{"formula": "tetragonal AcRu2P2", "sg": "No. 139", "xc": "r²SCAN", "mean atomic volume [Å3/atom]": 18.8}